Calculated properties

Compound  Case  Theory  Remark  Lowest-formation-energy charge state with the Fermi level at the valence band edge of amorphous Al2O3 [e]  q(EF = E_CBM), a-Al2O3 [e]
V_O with added Cl near the a-Al2O3/a-SiO2 interface  0.6 Å into the a-Al2O3 from interface 1  HSE06 hybrid DFT  one site in one model; shallow levels aren't counted; includes a wider rearrangement of the stack; its depth differs with its charge  1  -1